Crystal & System & Theory & Remark & Initial-state contribution to the defect-induced Si 2p binding-energy shift ΔE$_{B}$ of an individual atom 1.7 Å from the defect center (algebraically lower of 2 distinct shifts at that distance) [eV] & Defect-induced chemical shift of the silicon 2p binding energy (initial state, one atom, higher-valued of 2 environments at 1.7 Å from the defect centre) [eV] & Defect-induced initial-state N 1s core-level shift for one atom 2.6 Å from the defect center [eV] & Defect-induced initial-state O 1s core-level shift for one atom 2.7 Å from the defect center [eV] & Defect-induced initial-state O 1s core-level shift for one atom 2.9 Å from the defect center [eV] & Mean defect-induced chemical shift of the silicon 2p binding energy (initial state, 4 atoms at 3.0 Å from the defect centre) [eV] \\
\hline
nitrided SiO2 on Si(001) & regular Si-Si bond with added H (charge +1; 1.2 Å into the Si from the interface; nearest its centre are H at 0.1 Å, Si at 1.7 Å and Si at 1.7 Å) in a stack & PBEsol on HSE06 geometries & atoms' shifts narrowly missed their lab check; one small model of the interface & 0.82 & 0.96 & 0.58 & 0.67 & 0.54 & 0.47 \\